In-Ga-O in the amorphous phase (In:Ga at. ratio 1:1), In atom (bonded to 5 O; 2.86 Å from the defect) at interstitial H (charge +1; as a hydroxyl; nearest metals Ga at 2.4 Å, In at 2.7 Å, Ga at 2.8 Å, In at 2.9 Å and In at 3.1 Å) by r²SCAN (remark: not checked against measurements; a learned potential made the glass; includes a lasting rearrangement of the glass; without the cell's charged background, about 0.2 eV higher per unit of positive charge; with the core hole its sign may differ) → initial-state In 1s core-level binding energy shift relative to the In average in the defect-free film -0.01 eV, initial-state In 1s core-level binding energy shift relative to the same atom in the defect-free structure -0.05 eV
amorphous In-Ga-Zn oxide (In:Ga:Zn = 3:1:1), In atom (bonded to 5 O; to 6 O without the defect; 2.41 Å from the defect) at an O vacancy holding one H (charge +1; as H on metal; the missing O was bonded to 2 In and 2 Zn; nearest metals Zn at 2.0 Å, In at 2.1 Å, In at 2.4 Å, Zn at 2.6 Å and Zn at 3.1 Å) by r²SCAN (remark: not checked against measurements; a learned potential made the glass; without the cell's charged background, about 0.2 eV higher per unit of positive charge; with the core hole its sign may differ) → initial-state In 1s core-level binding energy shift relative to the In average in the defect-free film 0.46 eV, initial-state In 1s core-level binding energy shift relative to the same atom in the defect-free structure 0.46 eV
low-density a-InGaZnO₄ (ρ = 5.53 g/cm³), In atom (bonded to 4 O; 3.69 Å from the defect) at an O vacancy holding one H (charge +1; as H on metal; the missing O was bonded to 1 In and 2 Zn; nearest metals Zn at 1.5 Å, Zn at 1.6 Å, In at 2.5 Å, Ga at 2.9 Å and Zn at 3.4 Å) by r²SCAN (remark: not checked against measurements; a learned potential made the glass; without the cell's charged background, about 0.2 eV higher per unit of positive charge; with the core hole its sign may differ) → initial-state In 1s core-level binding energy shift relative to the In average in the defect-free film 0.30 eV, initial-state In 1s core-level binding energy shift relative to the same atom in the defect-free structure 0.10 eV
amorphous 3:1:2 indium-gallium-zinc oxide, In atom (with a share of the trapped electrons; neighbours O at 2.11, 2.15, 2.16, 2.28 and 2.41 Å; nearest metal In at 2.98 Å; 2.26 Å from the defect) at an O vacancy holding one H (charge -1; as H on metal; the missing O was bonded to 4 In; nearest metals In at 1.9 Å, In at 2.0 Å, In at 2.3 Å, In at 2.3 Å and Ga at 3.5 Å) by r²SCAN (remark: not checked against measurements; a learned potential made the glass; metals trap two of the electrons, and in HSE06 such forms are almost never as stable as charge +1; without the cell's charged background, about 0.2 eV higher per unit of positive charge; with the core hole its sign may differ) → initial-state In 1s core-level binding energy shift relative to the In average in the defect-free film 0.21 eV, initial-state In 1s core-level binding energy shift relative to the same atom in the defect-free structure 0.00 eV
amorphous 2:1:1 indium-gallium-zinc oxide, In atom (bonded to 6 O; 3.92 Å from the defect) at an O vacancy holding one H (charge +1; as H on metal; the missing O was bonded to 2 In and 2 Zn; nearest metals Zn at 2.0 Å, In at 2.2 Å, In at 2.2 Å, Zn at 2.5 Å and Zn at 3.5 Å) by r²SCAN (remark: not checked against measurements; a learned potential made the glass; without the cell's charged background, about 0.2 eV higher per unit of positive charge; with the core hole its sign may differ) → initial-state In 1s core-level binding energy shift relative to the In average in the defect-free film 0.20 eV, initial-state In 1s core-level binding energy shift relative to the same atom in the defect-free structure 0.07 eV
amorphous 10:1:1 indium-gallium-zinc oxide, In atom (bonded to 6 O; to 5 O without the defect; 3.45 Å from the defect) at an O vacancy (charge +2; the missing O was bonded to 3 In; nearest metals In at 2.1 Å, In at 2.3 Å, In at 2.5 Å, In at 2.9 Å and In at 3.4 Å) by r²SCAN (remark: not checked against measurements; a learned potential made the glass; without the cell's charged background, about 0.2 eV higher per unit of positive charge; with the core hole its sign may differ) → initial-state In 1s core-level binding energy shift relative to the In average in the defect-free film -0.16 eV, initial-state In 1s core-level binding energy shift relative to the same atom in the defect-free structure 0.40 eV
In₂O₃ with an amorphous structure, In atom (bonded to 4 O; 2.65 Å from the defect) at an O vacancy (charge 0; the missing O was bonded to 3 In; nearest metals In at 1.7 Å, In at 2.0 Å, In at 2.6 Å, In at 3.8 Å and In at 3.8 Å) by r²SCAN (remark: not checked against measurements; a learned potential made the glass; it may ionize in a larger cell; with the core hole its sign may differ) → initial-state In 1s core-level binding energy shift relative to the In average in the defect-free film 0.56 eV, initial-state In 1s core-level binding energy shift relative to the same atom in the defect-free structure 0.43 eV
amorphous 1:3:2 indium-gallium-zinc oxide, In atom (bonded to 5 O; 2.66 Å from the defect) at interstitial H (charge +1; as a hydroxyl; nearest metals Zn at 2.4 Å, Zn at 2.5 Å, Ga at 2.6 Å, Zn at 2.7 Å and In at 2.7 Å) by r²SCAN (remark: not checked against measurements; a learned potential made the glass; without the cell's charged background, about 0.2 eV higher per unit of positive charge; with the core hole its sign may differ) → initial-state In 1s core-level binding energy shift relative to the In average in the defect-free film 0.00 eV, initial-state In 1s core-level binding energy shift relative to the same atom in the defect-free structure 0.11 eV
In-Zn-O in the amorphous phase (In:Zn at. ratio 1:3), In atom (bonded to 5 O; 2.50 Å from the defect) at an O vacancy holding two H (charge +2; as one H on metal and a hydroxyl; the missing O was bonded to 1 In and 3 Zn; nearest metals Zn at 1.9 Å, Zn at 1.9 Å, In at 2.4 Å, Zn at 2.5 Å and Zn at 3.0 Å) by r²SCAN (remark: not checked against measurements; a learned potential made the glass; without the cell's charged background, about 0.2 eV higher per unit of positive charge; with the core hole its sign may differ) → initial-state In 1s core-level binding energy shift relative to the In average in the defect-free film 0.18 eV, initial-state In 1s core-level binding energy shift relative to the same atom in the defect-free structure 0.24 eV
In-Ga-O in the amorphous phase (In:Ga at. ratio 3:1), In atom (bonded to 6 O; 2.87 Å from the defect) at interstitial H (charge -1; as H on metal; nearest metals In at 1.8 Å, In at 2.0 Å, Ga at 2.4 Å, In at 2.9 Å and In at 3.5 Å) by r²SCAN (remark: not checked against measurements; a learned potential made the glass; usually not the lowest form at this charge; includes a lasting rearrangement of the glass; without the cell's charged background, about 0.2 eV higher per unit of positive charge; with the core hole its sign may differ) → initial-state In 1s core-level binding energy shift relative to the In average in the defect-free film -0.46 eV, initial-state In 1s core-level binding energy shift relative to the same atom in the defect-free structure -0.18 eV
amorphous 4:2:3 indium-gallium-zinc oxide, In atom (bonded to 4 O; to 5 O without the defect; 2.43 Å from the defect) at an O vacancy (charge +2; the missing O was bonded to 2 In, 1 Ga and 1 Zn; nearest metals Ga at 2.1 Å, In at 2.4 Å, In at 2.5 Å, Zn at 2.7 Å and In at 3.0 Å) by r²SCAN (remark: not checked against measurements; a learned potential made the glass; without the cell's charged background, about 0.2 eV higher per unit of positive charge; with the core hole its sign may differ) → initial-state In 1s core-level binding energy shift relative to the In average in the defect-free film 0.66 eV, initial-state In 1s core-level binding energy shift relative to the same atom in the defect-free structure 0.47 eV
amorphous 4:1:1 indium-gallium-zinc oxide, In atom (bonded to 6 O; 2.74 Å from the defect) at interstitial H (charge +1; as a hydroxyl; nearest metals Zn at 2.2 Å, Zn at 2.3 Å, In at 2.7 Å, In at 2.7 Å and In at 2.8 Å) by r²SCAN (remark: not checked against measurements; a learned potential made the glass; includes a lasting rearrangement of the glass; without the cell's charged background, about 0.2 eV higher per unit of positive charge; with the core hole its sign may differ) → initial-state In 1s core-level binding energy shift relative to the In average in the defect-free film 0.55 eV, initial-state In 1s core-level binding energy shift relative to the same atom in the defect-free structure 0.12 eV